DFT results

1. reaction Ti(cyclo[CCHCHCHCHCH])(C6H6)* → Ti(C6H6)* + cyclo[CCHCHCHCHCH]* on Si-terminated C54-TiSi2(111): rev-vdW-DF2 (remark: this method missed its lab check; the saddle has no imaginary mode on a rigid slab) transition-state energy relative to the adsorbed reactant 0.35 eV